Calculated properties

Crystal & Symmetry & Case & Functional & Remark & Result \\
\hline
YHfCu4 & P4/mmm & - & r²SCAN & - & unit-cell edge length a 3.348 angstrom; lattice parameter c 8.607 angstrom \\
tetragonal Ba3LaAg4(110) & P4/mmm & d_slab = 11.1 Å & GGA-PBEsol & doubtful & average DOS within approximately ±0.2 eV of the Fermi level 1.016 states/eV per atom \\